tetragonal Hf3 Pd2 Ru1 [P4/mmm, No. 123] by DFT-r2SCAN => mean Hf Bader volume 13.9 Å^3, mean Ru Bader volume 21.2 Å^3, mean Pd Bader volume 21.6 Å^3
orthorhombic In1 La1 Ni1 Rh1 [Pmma, No. 51] by DFT-r2SCAN => EFG V_zz (La) -3.05 ×10²¹ V/m², EFG asymmetry parameter η at the La site 0.21, La quadrupolar coupling magnitude 15.2 MHz, highest-frequency La NQR line 3.24 MHz, EFG V_zz (Ni) -3.67 ×10²¹ V/m², EFG asymmetry parameter η at the Ni site 0.18
orthorhombic Cu1 La3 Ni3 [Cmcm, No. 63] by DFT-r2SCAN => ratio of absorption cross-section to particle volume for a small sphere suspended in water at wavelengths of 400 to 700 nm 14 μm²/μm³, ratio of absorption cross-section to particle volume for a small sphere suspended in water at wavelengths of 700 to 1350 nm 4.5 μm²/μm³
rhombohedral C12H36AlCl3O6S6 [R-3, No. 148] by r²SCAN+rVV10 => density-of-states mass of conduction electrons 7.0 m_e, effective density of states in the conduction band at 300 K 4.6e+20 per cm³, energy offset of the second conduction band from the first 0.47 eV, effective mass of holes 20 m_e, valence-band density-of-states effective mass 19 m_e, 300 K effective density of valence-band states N_V 2e+21 per cm³